DFT results

DFT (LDA) gives H2NiSO5 [C2/c] (+2% uniaxial strain along [001]) a net magnetization of 0.22 μ_B/atom.
DFT-PBEsol predicts that monoclinic Co2Fe [#12] (-1.5% strain applied along the [001] axis) has a net magnetization of 1.88 μ_B/atom.